DFT results

compound, symmetry, system, method, remark, E_f [eV]
WSiC2, P6_3mc, "H(i)⁰ center, supercell size: 32 atoms, reference: pure elements", LDA, doubtful: it includes the strain energy of another functional's geometry, -0.48
ordered Si2.5Ge0.5C2, Cm, "V(Si)⁰ center (site 4 of 5), supercell size: 30 atoms, reference: pure elements", r2SCAN, -, 4.26
3C-SiC, -, "V(Si)⁰ center, Si-rich environment, 54 atoms per supercell", PBE, -, 7.28
ordered Hf0.25Zr0.75O2, Pmm2, "V(O)⁰ center (site 6 of 6), supercell size: 24 atoms, reference: pure elements", PBE, doubtful: it includes the strain energy of another functional's geometry, 5.71